First-principles data

We ran SevenNet-0 (machine-learned potential) on NpAl3 (space group Pm-3m) (+1.5% uniaxial strain along [110]) (remark: not the ground state; without LO-TO splitting) and found that its top optical phonon is 218 cm-1.
We ran SevenNet-0 (machine-learned potential) on orthorhombic intermetallic HfCuGa (space group Pnma) (remark: without LO-TO splitting) and found that its top optical phonon is 225 cm-1.
When orthorhombic niobium nickel silicide (NbNiSi$_{3}$) (space group Cmmm) is calculated with PET-OMat-S (machine-learned potential) (remark: without LO-TO splitting), the top optical phonon is 532 cm-1.
We ran PET-OMAD-S (machine-learned potential) on rhombohedral Al$_{5}$As$_{2}$Sb$_{3}$ (space group R-3m) (remark: without LO-TO splitting) and found that its top optical phonon is 274 cm-1.